DFT results

r²SCAN predicts that the (110) facet of CeSn$_{3}$ [Pm$\bar{3}$m, No. 221] (top layer half a layer of Sn, then CeSn) has a specific surface energy of 0.7 J m-2. r2SCAN with HSE06 band edges predicts that F replacing S (FS) in Ag$_{4}$P$_{2}$S$_{7}$ [C2/c, No. 15] (site 8f at 0.0 0.37 0.6, in the growth that favours it most) has an energy of formation for net charge +1 with the electron chemical potential at the VBM of -0.14 eV, an energy of formation for net charge 0 with the electron chemical potential at the VBM of 1.81 eV and an energy of formation for net charge -1 with the electron chemical potential at the VBM of 3.16 eV. r2SCAN+rVV10 predicts that SrMg$_{2}$As$_{2}$ [P$\bar{3}$m1, No. 164] has a formation energy of -1.2 eV per atom. HSE06 gives the (10$\bar{1}$) facet of double perovskite Ca$_{2}$InNbO$_{6}$ (top layer O, then O, O and Ca, from the bulk band edges) a valence band maximum below the vacuum level of 7.4 eV.